Simulation summary

r²SCAN ΔSCF on r²SCAN+rVV10 geometries predicts that a Cl atom (in Cl4Mo; bonded to Mo, and to Mo of the surface) of reacted MoCl5 (split into Cl4Mo (on Mo and O) and Cl (on Mo)) on Mo(110), with half a layer of O in threefold hollows (2×1) (coverage 0.89 per nm²) (remark: not checked against measurements; other products may be lower) has a core-level Cl 2p3/2 binding-energy shift (relative to Cl bonded to H in gaseous HCl, after adding the adsorbate-free surface's work function) of -3.68 eV, an initial-state part of the Cl 2p3/2 shift (relative to Cl bonded to H in gaseous HCl, after adding the adsorbate-free surface's work function) of 0.57 eV and a final-state (screening) part of the Cl 2p3/2 shift (relative to Cl bonded to H in gaseous HCl, after adding the adsorbate-free surface's work function) of -4.25 eV.

one-shot HSE06 on r²SCAN+rVV10 orbitals and geometries gives a t-HfO2 (100) slab in vacuum (P42/nmc, 8 cation layers) (indexing cell: 3.6 × 3.6 × 5.2 Å, surface substitution: O → 2 F, count on each face: 3 per 37 Å² cell) (remark: not checked against measurements; it may have no barrier to the lower form; rough, as the bare film leaves this phase; only metastable) an energy change from the bare film (per O replaced by 2 F, taking up HF and giving off H2O, negative if favorable) of -1.504 eV.

LDA gives polar orthorhombic (Pca21) Hf0.5Zr0.5O2 with Ca on 6.25% of the cation sites and compensating vacancies on 3.12% of the O sites ((001) film, 0% biaxial strain, Hf15Zr15Ca2O62 SQS cell, single domain, axis 1 = long axis, axis 3 ∥ P (fluorite reference)) (remark: not checked against measurements) an elastic constant C44 of 82 GPa, an elastic constant C55 of 79 GPa and an elastic constant C66 of 110 GPa.

r²SCAN+rVV10 predicts that a surface Ir atom (bonded to 9 Ir, and to C of the adsorbate; 0.1 Å above the adsorbate-free surface's top heavy atom) beside reacted Ru(EtCp)2 (split into C14H17Ru (on Ir) and H (on Ir)) on uncovered (111) face of iridium (adsorbed at an areal density of 0.98/nm²) (remark: other products may be lower) has a shortest bond length Ir-Ir of 2.67 Å, a longest bond length Ir-Ir of 2.80 Å and a bond length Ir-C (to the adsorbate) of 2.06 Å.

HSE06 gives lanthanum incorporated on the zirconium sublattice in monoclinic zirconia (charge 0, spin 1/2, about C1 symmetry, nucleus: Zr with 7 O at 2.06 to 2.26 Å, 6.83 Å from the atom with the most spin) (remark: a lower, rearranged state exists; the isotropic part is numerically unsure by about 3 MHz; the isotropic part lacks core polarization) a principal ⁹¹Zr hyperfine value (smallest in size) of -1.45 MHz, a principal ⁹¹Zr hyperfine value (middle in size) of -1.51 MHz and a principal ⁹¹Zr hyperfine value (largest in size) of -2.38 MHz.

B2GP-PLYP-D3(BJ)//ωB97X-D3(BJ) gives the gas-phase DEA pathway of Pd(CO)4 with Pd(CO)3⁻ as the ionic fragment and CO as the neutral fragment (remark: not checked against measurements) a thermochemical threshold energy at 0 K of -0.32 eV.

HISS predicts that an O vacancy holding one H in amorphous In2O3 (Fermi level at the conduction band minimum, against ½O2 and ½H2) (remark: a learned potential made the glass; not checked against measurements) has a standard deviation over sites of the formation energy (charge +1) of 0.36 eV.

r²SCAN predicts that B on Si's site next to C on N's site in β-Si3N4 (space group P63/m) (charge 0, on the N site with 3 Si at 1.73 Å, atom: Si with 3 N at 1.72 to 1.74 Å and 1 C at 1.89 Å, 1.9 Å from the defect) has a Bader charge of Si (ground state) of 3.00 e and a change in the Bader charge of Si (from the perfect crystal) of -0.08 e.

binary-encounter-Bethe (BEB) theory on Hartree-Fock orbitals with an ωB97M-V threshold predicts that gaseous Mo(NMe2)4 (name: tetrakis(dimethylamido)molybdenum) (remark: not checked against measurements; its ionization threshold is unsure; Hartree-Fock's electronic state may differ from DFT's) has a total electron-impact ionization cross section at 50 eV of 35.3 Å², a total electron-impact ionization cross section at 70 eV of 37.4 Å², a total electron-impact ionization cross section at 100 eV of 36.5 Å², a total electron-impact ionization cross section at 200 eV of 29.1 Å², a total electron-impact ionization cross section at 500 eV of 17.1 Å² and a total electron-impact ionization cross section at 1000 eV of 10.4 Å².

scalar-relativistic r²SCAN gives an isolated pair of neutral Nb and Hg atoms (lowest electronic state found, spin-unrestricted) a net number of unpaired spins (1.5 Å apart) of 5, a net number of unpaired spins (1.6 Å apart) of 5, a net number of unpaired spins (1.8 Å apart) of 5, a net number of unpaired spins (2 Å apart) of 5, a net number of unpaired spins (2.2 Å apart) of 5 and a net number of unpaired spins (2.4 Å apart) of 5.

RPBE//rev-vdW-DF2 predicts that the (201) surface of RhSi (rhodium silicide) (space group Pnma) (outer planes as cut: RhSi/RhSi/Rh/Si at depths of 0.0/1.0/1.3/1.6 Å, axes: 5.6 × 3.1 × 6.4 Å) (remark: not checked against measurements) has a surface energy of 1.99 J/m².

harmonic transition-state theory on RPBE//rev-vdW-DF2 gives the reaction ScCp2Cl* + Al* → ScCp2* + AlCl* on Al/Sc-terminated Al3Sc(111) a log10 of the forward rate constant in s⁻¹ (200 °C, per site at unit coverages) of 5.6, a log10 of the forward rate constant in s⁻¹ (300 °C, per site at unit coverages) of 6.8, a log10 of the forward rate constant in s⁻¹ (400 °C, per site at unit coverages) of 7.7 and a log10 of the backward rate constant in s⁻¹ (300 °C, per site at unit coverages) of 8.3.